DFT results

formula, case, functional, remark, result
α-cristobalite SiO₂(101) with a surface Si–CH₃ density of 4.9 nm⁻², "surface C atom (bonded to 3 H, and to N of the adsorbate; 1.1 Å above the adsorbate-free surface's top heavy atom) beside reacted NF3 (split into CH3F2N (with CH3 from the slab, with no bond to the surface) and F (on Si)), areal coverage of 0.61 per square nanometer", HSE06 ΔSCF on r2SCAN+rVV10 geometries, "its lab check passed, but had no case like this; other products may be lower", C 1s XPS peak position on a binding-energy scale zeroed at the adsorbate-free surface's vacuum level and calibrated with one measured line 291.31 eV
"InGaZnO₄ (amorphous, quench rate = 3 K/ps)", "Ga atom (bonded to 4 O; 3.49 Å from the defect) at interstitial H (charge -1; as H on metal; nearest metals In at 1.9 Å, In at 2.0 Å, Ga at 2.7 Å, Ga at 2.8 Å and Zn at 3.0 Å)", r2SCAN, "not checked against measurements; a learned potential made the glass; usually not the lowest form at this charge; without the cell's charged background, about 0.2 eV higher per unit of positive charge; with the core hole its sign may differ", "Ga 1s XPS binding energy shift (initial-state approximation) referenced to the mean of all Ga sites in the defect-free film -0.34 eV; Ga 1s BE shift (initial state only, same atom, defective minus pristine) -0.05 eV"